First-principles data

bixbyite In2O3 (Ia-3), N on O's site next to interstitial H, charge +1, spin 1/2, about C1 symmetry, nucleus: O with 4 In at 2.15 to 2.23 Å, 2.82 Å from the atom with the most spin
functional: HSE
remark: this charge is never the stable one
integrated p spin density inside the atomic PAW sphere: 0.038 electrons

MgO, Rh_Mg center, charge +1
functional: GGA-PBEsol
distance between Rh and its 6 nearest O neighbours: 2.07 angstrom
Rh–O bond-stretching force constant (6 nearest O neighbours): 8.4 eV/Å²

α-quartz SiO2 (No. 154), As_O center, net spin 0 μB at charge +1 and 1 μB at charge 0
functional: DD-r2SCAN
remark: the spin is unsure; a lower electronic state was found; a lower state was found; such values missed their lab check
vertical luminescence energy for conduction-band electron capture, initial defect charge +1: 5.58 eV
vertical optical transition energy for electron ionization at q = 0: 7.64 eV
vertical optical emission energy, defect to valence band, charge 0 before capture: 2.94 eV
vertical photoionisation energy for hole release from charge state +1: 5.00 eV

the aqueous cleavage of the Ge-Si bond of Ge(SiH3)(OH)2-SiH3 (a cluster model of SiGe) by HF2⁻, 4 further explicit waters, etchant at 1 mol/L, an alternative to the lowest path found, associative path
functional: ωB97M-V/SMD//B3LYP-D4
remark: this method missed its lab check; ωB97M-V's barriers for Ge and SiGe are far above those from measured etch rates
free energy of activation ΔG_act (25 °C, max. rise from reactants or any prior minimum): 135.4 kJ mol⁻¹

amorphous HfO2 with 6.7 OH per nm², Br atom (no bond to the surface; accepting 5 H bonds from O) of reacted HBr (split into Br (with no bond to the surface) and H (on O)), coverage 0.84 per nm²
functional: PBEsol ΔSCF on r2SCAN+rVV10 geometries
remark: not checked against measurements; one small patch, and a learned potential made the glass; other products may be lower
Br 3d5/2 binding energy minus that of Br bonded to H in gaseous HBr: -4.63 eV

monoclinic ZrO2 (P21/c), La on Zr's site, charge +2, spin 3/2, about C1 symmetry, nucleus: Zr with 7 O at 2.01 to 2.35 Å, 6.66 Å from the atom with the most spin
functional: HSE
remark: a lower, rearranged state exists
⁹¹Zr nuclear quadrupole coupling constant (NQCC): -43.7 MHz
nuclear quadrupole coupling asymmetry η: 0.16
integrated spin magnetization in the atom's Voronoi volume: -0.015 electrons
s-projected spin magnetization within the atom's PAW sphere: -0.003 electrons
d contribution to the site's PAW-sphere spin magnetisation: -0.012 electrons

gas-phase dissociation SiH(OMe) → SiH + OCH3
functional: ωB97M-V//ωB97X-D3(BJ)
remark: not checked against measurements
BDE at 0 K: 4.66 eV

ZnEt2 adsorbed on GaN(0001), with OH on three in four of the top Ga atoms and H2O on the rest, coverage 0.95 per nm², intact
functional: r2SCAN+rVV10
remark: the slab has an unscreened polarization field; the surface is metastable, as it has a lower form
min. d(Zn–O), adsorbate Zn to surface O: 2.13 angstrom
maximum change in Zn–C bond length upon adsorption: 0.104 angstrom

bare Co(0001), O atom (bonded to O, and to 2 Co of the surface) of intact adsorbed O2, coverage 1.19 per nm²
functional: r2SCAN+rVV10
remark: at best metastable, as a reacted form is lower
r(O-O): 1.49 angstrom
bond length between adsorbate O and surface Co: 1.92 angstrom
height z (z = 0 at the top heavy atom of the adsorbate-free surface): 1.5 angstrom

aqueous conversion of [Cu(C4H5NO4)(H2O)3] (octahedral, doublet, ligand bound by 1 amine N and 2 carboxyl O) to [Cu(C4H5NO4)(H2O)] (square planar, doublet, ligand bound by 1 amine N and 2 carboxyl O), balanced by liquid water; ligand, in any protonation state: iminodiacetate
functional: PBE0-D3(BJ)/SMD//B3LYP-D4 with no outer waters
remark: not checked against measurements
standard-state Gibbs free energy change (25 °C): -4.1 kJ mol⁻¹

gas-phase reaction Lu(OEt)3 → Lu(OH)(OEt)2 + C2H4
functional: CCSD(T)//PBE0-D3(BJ)
remark: not checked against measurements
enthalpy of activation, ΔH‡, at T = 298 K for one step: 278.5 kJ mol⁻¹

a-InGaZnO (In:Ga:Zn = 1:2:1), In atom (neighbours O at 2.07, 2.08, 2.36, 2.39 and 2.39 Å; nearest metal Ga at 3.05 Å; 2.01 Å from the defect) at an O vacancy (charge +1; the missing O was bonded to 1 In and 2 Ga; nearest metals Ga at 1.7 Å, In at 2.0 Å, Ga at 2.4 Å, Zn at 2.7 Å and Ga at 3.6 Å)
functional: LAK on r2SCAN geometries
remark: a learned potential made the glass; this form is never the stable one in HSE06
s-projected atomic spin population (PAW sphere): 0.041 electrons
p component of the local spin magnetization in the PAW sphere: 0.043 electrons
l = 2 spin population in the atom's PAW augmentation sphere: 0.010 electrons

gas-phase dissociative electron attachment e⁻ + AlH2(NEt2) → AlH(NEt2)⁻ + H
functional: CCSD(T)//ωB97X-D3(BJ)
remark: not checked against measurements
thermodynamic energy threshold E_thr at 0 K: 2.51 eV

lone Pt atom on a one-layer-thick, defect-free h-BN membrane without a substrate, at the transition state for passing through
functional: r2SCAN+rVV10
vertical distance from the sheet midplane: 1.59 angstrom
net atomic charge of Pt from Bader analysis: -0.18 e
local magnetic moment on the Pt atom from Hirshfeld partitioning: 0.00 μB
total magnetic moment: 0 μB
shortest Pt–B interatomic distance: 2.00 angstrom
shortest Pt–N interatomic distance: 2.03 angstrom

HCOO* on F-precovered Rh(111), 11.9 F nm⁻², 1.01 nm² cell
functional: rev-vdW-DF2
remark: this method missed its lab check on clean surfaces
ΔEf (vs. H2O(g), CH4(g), H2(g)): 2.25 eV
ΔE_ads relative to the clean surface (positive = weaker adsorption): 1.12 eV

gaseous BCl3(NCMe)⁺, doublet, cation of: (acetonitrile)trichloroboron
functional: ωB97X-D3(BJ)
∠(Cl–B–N)_max: 113 degrees

Si0.5Ge0.5(100) with each Si–Ge dimer capped by OH at Si and H at Ge, alternating sides along the row, etch step (*Ge)(*GeH)(*Si)Si(OH) + HF(g) → (*Ge)(*GeH)SiF(OH) + *SiH (HF breaking the Si-Si back bond), at the Si that starts bonded to O at 1.66, Si at 2.36, Ge at 2.40 and Ge at 2.47 Å, whose 2.36 Å bond breaks, 1.22 nm² cell
functional: r2SCAN+rVV10
remark: this method missed its lab check on barriers; one random arrangement of the alloy
activation energy from the adsorbed state: 1.74 eV
ΔE‡ measured from the separated reactants: 1.01 eV
reverse activation barrier: 2.06 eV

GaP, V_Ga-mediated Ge_Ga diffusion, path: the lowest for long-range travel, charge -2
functional: r²SCAN
remark: not checked against measurements
diffusion energy barrier: 2.31 eV
pressure derivative of the migration barrier, dE_m/dP: 0.4 Å³
strain derivative of the migration barrier for biaxial strain in the (001) plane (tensile positive), minimum over orientations: -55 meV/%
maximum ∂Em/∂ε_biax over orientations, (001) plane, tensile strain positive: 104 meV/%
lowest (signed) strain coefficient of the migration energy among orientations, under uniaxial tension along [110]: -34 meV/%
max. dE_m/dε over orientations (uniaxial stress ∥ [110], tensile ε > 0): 65 meV/%

a-In-Ga-Zn-O (In:Ga:Zn = 1:3:2) containing an H_i defect, mean over samples
functional: r2SCAN + transition-state theory
remark: a learned potential made the glass; the activation energy is too high, to judge by measurements
activation energy of the defect's diffusivity at charge +1, 100 to 400 °C: 1.29 eV

hexagonal La2O3 (P-3m1), Ge on La's site, charge -1
functional: r²SCAN
mean Bader charge on 2 La atoms at 3.5 Å from the defect centre: 2.09 e
O Bader charge (one atom, 3.8 Å from the defect center): -1.36 e
La Bader charge (one atom, 3.8 Å from the defect center): 2.10 e
mean Bader charge on 2 La atoms at 3.9 Å from the defect centre: 2.10 e

amorphous InGaZnO4 quenched at 3 K/ps, O atom (bonded to 1 In and 2 Ga; 2.58 Å from the defect) at an O vacancy holding one H (charge -1; as H on metal; the missing O was bonded to 3 In; nearest metals In at 1.9 Å, In at 1.9 Å, In at 2.0 Å, Zn at 2.9 Å and Ga at 3.5 Å)
functional: HSE06 on r2SCAN geometries
remark: such values missed their lab check; a learned potential made the glass; metals trap two of the electrons, and in HSE06 such forms are almost never as stable as charge +1; includes a lasting rearrangement of the glass
electric quadrupole coupling constant C_Q of the O-17 nucleus: 6.34 MHz

the 180° domain wall on (10-10) in wurtzite Al0.926Mg0.037Hf0.037N, the zigzag inversion boundary IDB*, one random arrangement of 216 sites
functional: r2SCAN on r2SCAN+rVV10 geometries
remark: not checked against measurements
EDW: 221 mJ/m²
mean domain-wall motion barrier (rigid planar wall, one step): 481 mJ/m²

perovskite SrTiO3 with 1 La for Sr and 1 Al for Ti in 4 formula units, lowest arrangement found, (110) film at +2% biaxial strain, space group P1
functional: r2SCAN+rVV10
remark: not checked against measurements; for one orientation of the dopants
⟨Al–X⟩ bond length: 1.935 angstrom
smallest nearest-neighbor distance around Al: 1.914 angstrom
ECoN(Al): 6
maximum aluminum offset with respect to its site in the ideal structure: 0.02 angstrom
maximum oxygen offset with respect to its site in the ideal structure: 0.32 angstrom

the gas-phase reaction ZnCl(hfac) → ZnCl + hfac, hfac: hexafluoroacetylacetonato
functional: a collision-limit estimate on PBE0-D3(BJ)
remark: not checked against measurements
upper bound on log10(k∞/s⁻¹) at 200 °C: -24.8
upper bound on log10(k∞/s⁻¹) at 300 °C: -17.0
upper bound on log10(k∞/s⁻¹) at 400 °C: -11.5